DFT results

crystal & symmetry & system & theory & remark & result \\
\hline
Mg$_{3}$CdTe$_{4}$ & P-43m & Ge incorporated on the Cd sublattice, an ordered alloy, with the pure elements as reservoirs & HSE06 hybrid DFT & not checked against measurements & midgap formation energy 1.85 eV; lowest-formation-energy charge state at midgap 0.00 e; formation energy in the +2 charge state with the Fermi level at the valence band maximum 0.15 eV; formation energy in the +1 charge state with the Fermi level at the valence band maximum 0.81 eV; formation energy in the 0 charge state with the Fermi level at the valence band maximum 1.85 eV \\
tetragonal PbTiO3 & P4mm & Cd on Ti's site, with the pure elements as reservoirs & r2SCAN with HSE06 band edges & not checked against measurements & midgap formation energy 6.51 eV; lowest-formation-energy charge state at midgap -2 e \\
orthorhombic perovskite PbZrO$_{3}$ & Pbam & Be incorporated on the Zr sublattice, with the pure elements as reservoirs & HSE06 hybrid DFT & a hybrid suits this metal reservoir poorly; not checked against measurements & midgap formation energy 4.84 eV; lowest-formation-energy charge state at midgap -2 e; formation energy in the 0 charge state with the Fermi level at the valence band maximum 7.57 eV; formation energy in the -2 charge state with the Fermi level at the valence band maximum 8.77 eV \\
BiSbTe$_{3}$ & P2/m & interstitial Si, an ordered alloy, with the pure elements as reservoirs & r2SCAN+rVV10 with HSE06 band edges & an unsure finite-size correction; a lower state may be missing; not checked against measurements & midgap formation energy 1.62 eV; lowest-formation-energy charge state at midgap 4 e \\
Zn$_{4}$SeS$_{3}$ & P-43m & Rh incorporated on the Zn sublattice, an ordered alloy, with the pure elements as reservoirs & HSE06 hybrid DFT & a hybrid suits this metal reservoir poorly; not checked against measurements & midgap formation energy 2.09 eV; lowest-formation-energy charge state at midgap 0.00 e; formation energy in the +1 charge state with the Fermi level at the valence band maximum 1.60 eV; formation energy in the 0 charge state with the Fermi level at the valence band maximum 2.09 eV; formation energy in the -1 charge state with the Fermi level at the valence band maximum 4.23 eV \\
Al$_{7}$BN$_{8}$ & Cm & Bi incorporated on the B sublattice, an ordered alloy, with the pure elements as reservoirs & rev-vdW-DF2 with HSE06 band edges & not converged with the cell's size; not checked against measurements & midgap formation energy 3.91 eV; lowest-formation-energy charge state at midgap 0.00 e \\
MgZn$_{3}$Se$_{4}$ & P-43m & Ta incorporated on the Mg sublattice, an ordered alloy, with the pure elements as reservoirs & r2SCAN with HSE06 band edges & not checked against measurements & midgap formation energy 3.24 eV; lowest-formation-energy charge state at midgap 1 e \\
zinc-blende ZnS & F-43m & B on Zn's site, with the pure elements as reservoirs & rev-vdW-DF2 with HSE06 band edges & not checked against measurements & midgap formation energy 1.95 eV; lowest-formation-energy charge state at midgap 1 e \\
Si2CN4 & Aea2 & vanadium (V, which isn't a vacancy) on C's site, with the pure elements as reservoirs & HSE06 hybrid DFT & a hybrid suits this metal reservoir poorly; not checked against measurements & midgap formation energy 1.04 eV; lowest-formation-energy charge state at midgap 0.00 e; formation energy in the +1 charge state with the Fermi level at the valence band maximum -1.16 eV; formation energy in the 0 charge state with the Fermi level at the valence band maximum 1.04 eV; formation energy in the -1 charge state with the Fermi level at the valence band maximum 4.92 eV; formation energy in the -2 charge state with the Fermi level at the valence band maximum 8.89 eV \\
rhombohedral Bi2Se3 & R-3m & interstitial Cl, with the pure elements as reservoirs & rev-vdW-DF2 with HSE06 band edges & a lower state may be missing; not converged with the cell's size; not checked against measurements & midgap formation energy 0.46 eV; lowest-formation-energy charge state at midgap 1 e \\
As$_{2}$Se$_{3}$ & C2/m & interstitial Ta, in the growth that favours it most, with chemical potentials relative to the elements of -2.43 eV for Ta & r2SCAN+rVV10 with HSE06 band edges & a lower state may be missing; the guest may have taken a host atom's site; not checked against measurements & midgap formation energy 2.14 eV \\
MgZnSe$_{2}$ & P-4m2 & Ir incorporated on the Mg sublattice, an ordered alloy, with the pure elements as reservoirs & HSE06 hybrid DFT & a hybrid suits this metal reservoir poorly; not checked against measurements & midgap formation energy 4.36 eV; lowest-formation-energy charge state at midgap 0.00 e; formation energy in the +2 charge state with the Fermi level at the valence band maximum 2.95 eV; formation energy in the +1 charge state with the Fermi level at the valence band maximum 3.34 eV; formation energy in the 0 charge state with the Fermi level at the valence band maximum 4.36 eV; formation energy in the -1 charge state with the Fermi level at the valence band maximum 6.88 eV \\
InAl$_{3}$P$_{4}$ & P-43m & F incorporated on the P sublattice, an ordered alloy, with the pure elements as reservoirs & r2SCAN with HSE06 band edges & not checked against measurements & midgap formation energy -1.52 eV; lowest-formation-energy charge state at midgap 0.00 e \\
MgAl$_{2}$O$_{4}$ spinel & Fd-3m & Sb incorporated on the Al sublattice, with the pure elements as reservoirs & HSE06 hybrid DFT & not checked against measurements & midgap formation energy 7.14 eV; lowest-formation-energy charge state at midgap 2 e; formation energy in the +2 charge state with the Fermi level at the valence band maximum -0.04 eV; formation energy in the 0 charge state with the Fermi level at the valence band maximum 8.18 eV; formation energy in the -2 charge state with the Fermi level at the valence band maximum 20.39 eV; formation energy in the -3 charge state with the Fermi level at the valence band maximum 27.15 eV \\
luzonite Ga3AlAs4 & P-43m & interstitial Li, an ordered alloy, with the pure elements as reservoirs & rev-vdW-DF2 with HSE06 band edges & a lower state may be missing; not checked against measurements & midgap formation energy -0.34 eV; lowest-formation-energy charge state at midgap 1 e \\
stibnite Sb2S3 & Pnma & interstitial Mg, with the pure elements as reservoirs & HSE06 hybrid DFT & a lower state may be missing; not checked against measurements & midgap formation energy -1.64 eV; lowest-formation-energy charge state at midgap 2 e; formation energy in the +2 charge state with the Fermi level at the valence band maximum -3.48 eV; formation energy in the 0 charge state with the Fermi level at the valence band maximum -0.82 eV \\
zinc-blende GaP & F-43m & interstitial Ag, with the pure elements as reservoirs & rev-vdW-DF2 with HSE06 band edges & a lower state may be missing; not checked against measurements & midgap formation energy 2.75 eV; lowest-formation-energy charge state at midgap 1 e \\
MgZn$_{7}$Se$_{8}$ & F-43m & Cl incorporated on the Se sublattice, an ordered alloy, on the 16e site with 3 Zn + 1 Mg neighbours at a mean 2.47 Å, with the pure elements as reservoirs & rev-vdW-DF2 with HSE06 band edges & not checked against measurements & midgap formation energy -0.50 eV; lowest-formation-energy charge state at midgap 1 e \\
Ga$_{7}$AlAs$_{8}$ & F-43m & Ge incorporated on the As sublattice, an ordered alloy, on the 16e site with 4 Ga neighbours at a mean 2.46 Å, with the pure elements as reservoirs & rev-vdW-DF2 with HSE06 band edges & not checked against measurements & midgap formation energy 0.91 eV; lowest-formation-energy charge state at midgap -1 e \\
cristobalite-like GeSe2 & I-42d & Nb on Ge's site, with the pure elements as reservoirs & rev-vdW-DF2 with HSE06 band edges & not checked against measurements & midgap formation energy -0.34 eV; lowest-formation-energy charge state at midgap 0.00 e \\
Al8SbAs7 & F-43m & interstitial Li, an ordered alloy, with the pure elements as reservoirs & HSE06 hybrid DFT & a lower state may be missing; not checked against measurements & midgap formation energy -0.52 eV; lowest-formation-energy charge state at midgap 1 e; formation energy in the +1 charge state with the Fermi level at the valence band maximum -1.35 eV \\
GaAl3P4 & P-43m & Cr on Ga's site, an ordered alloy, with the pure elements as reservoirs & rev-vdW-DF2 with HSE06 band edges & not checked against measurements & midgap formation energy 1.79 eV; lowest-formation-energy charge state at midgap 0.00 e \\
galena (PbS) & Fm-3m & interstitial Al, with the pure elements as reservoirs & r2SCAN+rVV10 with HSE06 band edges & a lower state may be missing; not checked against measurements & midgap formation energy -0.11 eV; lowest-formation-energy charge state at midgap 3 e \\
cubic La$_{2}$O$_{3}$ & Ia-3 & Sn incorporated on the La sublattice, on the 8a site with 6 O neighbours at a mean 2.45 Å, with the pure elements as reservoirs & rev-vdW-DF2 with HSE06 band edges & not checked against measurements & midgap formation energy 5.24 eV; lowest-formation-energy charge state at midgap 1 e \\